InGaSb2 (space group R3m) by MS-PBEl -> formation energy -0.11 eV/atom
CaLuRh2 (space group P4/mmm) by r2SCAN+SOC (remark: doubtful: it includes the strain energy of another functional's geometry) -> formation energy -0.70 eV/atom
Ti2TaAl5 (space group Pmmm) by PBEsol -> formation energy -0.38 eV/atom
Cd4SnS5 (space group I4/mmm) by LDA -> formation energy -0.72 eV/atom